Within r2SCAN, AgAl5S8 in F-43m is found to have an average electron effective mass of 0.31 m_0.

YbP2N4 in #9 was studied in r2SCAN, where its average electron effective mass equals 1.00 m_0.

Within r2SCAN+rVV10, C26H30N4S4 in #2 is found to have an average electron effective mass of 4.30 m_0.

U6O11 in #8 was studied in r2SCAN+U, where its average electron effective mass equals 7.20 m_0.

Within r2SCAN, Ag2Pd(SO4)2 in #2 is found to have an average electron effective mass of 7.40 m_0.

K2WF7 in #15 was studied in r2SCAN+U, where its average electron effective mass equals 19.00 m_0.

chromium tantalate in #109 was studied in r2SCAN+U, where its average electron effective mass equals 2.90 m_0.

Cs2Zr(BO3)2 in #166 was studied in r2SCAN+rVV10, where its average electron effective mass equals 1.00 m_0.

Within r2SCAN+rVV10, C22H30N12NiO8 in P-1 is found to have an average electron effective mass of 6.30 m_0.

Within r2SCAN+rVV10, AgGa2Te3I in Cm is found to have an average electron effective mass of 0.37 m_0.

Within r2SCAN, CmBO3 in #62 is found to have an average electron effective mass of 21.00 m_0.

Within r2SCAN+U, CuCrV4O12 in #5 is found to have an average electron effective mass of 7.60 m_0.

NaZn2GaO4 in #121 was studied in r2SCAN, where its average electron effective mass equals 0.28 m_0.

NaAgPuCl6 in P-31c was studied in r2SCAN+rVV10, where its average electron effective mass equals 29.00 m_0.

K2LiAsF6 in #225 was studied in r2SCAN, where its average electron effective mass equals 1.80 m_0.

BaGa2B2O7 in #63 was studied in r2SCAN, where its average electron effective mass equals 0.45 m_0.